Calculations on a Ga-on-Si substitution in Ni2HfSi2 (space group I4/mmm) (on 1 of 10 sublattice sites) with DFT (LDA) yield a density of states within about 0.4 eV of the Fermi level of 0.555 states/eV per atom.